First-principles data

Compound  Symmetry  System  Theory  Remark  Result
hexagonal BN  -  P at an interstitial site (P_i)  r2SCAN+rVV10 with HSE06 band edges  -  luminescence band width at 300 K for capture of a hole by the defect with charge -1 0.62 eV
Ag2CdGeS4  I-42m  (103) surface, ending in Ag over S, from the bulk band edges  r2SCAN  -  IP 5.75 eV
InAsS3  Pnma  As-site vacancy (VAs)  HSE06  further charges may be stable  (-1/+1) defect level above the top of the valence band 1.31 eV; (-1/+1) defect level below the bottom of the conduction band 0.35 eV; (-3/-1) defect level above the top of the valence band 1.38 eV; (-3/-1) defect level below the bottom of the conduction band 0.28 eV
NaHF2  Pnnm  (010) face, F termination above NaH, from the bulk band edges  HSE06  -  IP 10.32 eV
wurtzite-derived Zn3WN4  -  C incorporated on the N sublattice (CN), Wyckoff position 4b at (0.24, 0.67, 0.62)  HSE06  -  (0/+1) defect level above the top of the valence band 0.39 eV; (0/+1) defect level below the bottom of the conduction band 3.45 eV; (-1/0) defect level above the top of the valence band 0.93 eV; (-1/0) defect level below the bottom of the conduction band 2.91 eV
orthorhombic ordered Sn$_{0.75}$Ge$_{0.25}$O$_{2}$  No. 71  Dy at the Sn position, crystallographic site 2a located at 0, 0, 0  r2SCAN with HSE06 band edges  further charges may be stable; 4f levels left out  (-1/0) defect level above the top of the valence band 0.93 eV; (-1/0) defect level below the bottom of the conduction band 1.95 eV
Cs3AsS4  Pnma  F on S's site, site 4c at 0.21 0.25 0.75, in the growth that favours it most  r2SCAN+rVV10 with HSE06 band edges  further charges may be stable  defect formation enthalpy with the Fermi energy at midgap 0.76 eV
L12 Pt3Ag  Pm-3m  (110) surface, ending in 2 Pt over PtAg  r2SCAN  -  WF 5.10 eV
Ca6Bi2AsP  P21/c  Ca-site vacancy (VCa), 4e site (0.36, 0.2, 0.05)  HSE06  further charges may be stable  (+2/+3) defect level above the top of the valence band 0.01 eV; (+2/+3) defect level below the bottom of the conduction band 1.36 eV; (-2/+2) defect level above the top of the valence band 0.52 eV; (-2/+2) defect level below the bottom of the conduction band 0.85 eV
HgCd2S3  Cmc21  H at an interstitial site (H_i)  DD-RSH-CAM  -  (0/+1) defect level above the top of the valence band 2.04 eV; (0/+1) defect level below the bottom of the conduction band 0.01 eV
GaAl2Sb3  Cc  O incorporated on the Sb sublattice (OSb), 4a site at (0.12, 0.25, 0.88)  r2SCAN+rVV10 with HSE06 band edges  further charges may be stable  (-1/+1) defect level above the top of the valence band 0.51 eV; (-1/+1) defect level below the bottom of the conduction band 1.08 eV; (-3/-1) defect level above the top of the valence band 1.30 eV; (-3/-1) defect level below the bottom of the conduction band 0.29 eV
ScZr2N3  P-3m1  (10-12) surface, ending in ScZr2N3 over ScZr2N3  r2SCAN  -  specific surface energy 1.55 J m⁻²
quartz-type GeO2  -  N-Si pair (NO–SiGe)  HSE06  the host may rearrange around N_O–Si_Ge(+2); the host may rearrange around N_O(+2)  association energy (positive means attraction) for (N_O-Si_Ge)^•• from N_O^•• + Si_Ge^× -0.18 eV
Ti3Fe2Ga3  P-62m  (0001) surface, ending in Fe2Ga3 over 3 Ti and, on the other side, ending in 3 Ti over Fe2Ga3  r2SCAN  -  γ_avg 1.68 J m⁻²; average isotropic surface stress (positive = tensile) 1.6 N/m
SrPtSb  P-6m2  (0001) face, Sr termination above PtSb  r2SCAN+rVV10  -  WF 2.94 eV
ZnInGaO4  R3m  Si incorporated on the Ga sublattice (SiGa), growth conditions giving the lowest defect formation energy  r2SCAN with HSE06 band edges  further charges may be stable  defect formation energy of the +1 charge state for EF at the valence band edge -1.98 eV; defect formation energy of the 0 charge state for EF at the valence band edge 1.00 eV
Cu6SnWSe8  F-43m  F incorporated on the Se sublattice (FSe), Wyckoff site 16e at 0.38, 0.38, 0.38, growth conditions giving the lowest defect formation energy  r2SCAN with HSE06 band edges  -  defect formation energy of the +1 charge state for EF at the valence band edge 0.51 eV; defect formation energy of the 0 charge state for EF at the valence band edge 1.54 eV; defect formation energy of the -1 charge state for EF at the valence band edge 2.61 eV
BaAu2Sn2  P4/nmm  (001) surface, ending in Au over 2 Sn  r2SCAN  -  WF 4.65 eV
Si  -  diffusion of the As_Si-V_Si complex, diamond-cubic, neutral, unpaired electrons: 1  HSE06  this method missed its lab check  ΔEm for three-dimensional migration 1.21 eV
Bi2WO4(TeO3)2  C2/c  Te-site vacancy (VTe), growth conditions giving the lowest defect formation energy  r2SCAN+rVV10 with HSE06 band edges  further charges may be stable  defect formation energy of the +2 charge state for EF at the valence band edge 3.17 eV; defect formation energy of the +1 charge state for EF at the valence band edge 3.59 eV; defect formation energy of the 0 charge state for EF at the valence band edge 4.79 eV; defect formation energy of the -1 charge state for EF at the valence band edge 6.53 eV; defect formation energy of the -2 charge state for EF at the valence band edge 8.39 eV; defect formation energy of the -4 charge state for EF at the valence band edge 11.23 eV
La6Ir2O  P21/c  (010) surface, ending in La over La and Ir  r2SCAN  -  direction-averaged surface stress (tensile positive) 0.5 N/m
SrMg4Au  Pmma  (001) face, Sr termination above 2 Mg  r2SCAN  -  out-of-plane displacement of outer strontium atoms (positive away from the slab centre) -0.07 angstrom
Ag10Si3S11  P-1  -  r2SCAN with HSE06 band edges  -  depth of the n-type pinning level below EC 0.92 eV
AgPdF6  P-1  (01-1) face, F termination above F and F, from the bulk band edges  HSE06  -  IP 9.36 eV